First-principles data

Ge2MnSe4 (R-3m) by rVV10 => density of states within about 0.4 eV of the Fermi level 0.486 states/eV per atom, largest spin moment on one atom 3.098 μB
RhAuGeSeS3 (C2/m) by MACE-MPA-0 (machine-learned potential) => volume 19.9 Å³ per atom